compound & space group & case & functional & remark & result \\
\hline
BST50 & P4/mmm, No. 123 & uniaxial [100] strain of +2.4%, laterally clamped & r2SCAN meta-GGA & - & electron effective mass 0.63 electron masses \\
Rb6ClBr5 & C2/m, No. 12 & - & SevenNet-l3i5 (machine-learned potential) & - & volume 36.3 Å³ per atom \\
MgZnO2 & R-3m, No. 166 & +4.5% uniaxial deformation along [0001] & DFT (PBE) & - & lattice constant a 3.015 Å; lattice constant c 15.48 Å; density 4.974 g/cm³; mean distance to the nearest neighbour 2.153 Å; shortest distance from Mg to its first shell of neighbours 2.139 Å; longest distance from Mg to its first shell of neighbours 2.139 Å \\
GeSiO4 & C2, No. 5 & - & DFT-LDA & doubtful: it includes the strain energy of another functional's geometry & formation energy -2.42 eV per atom \\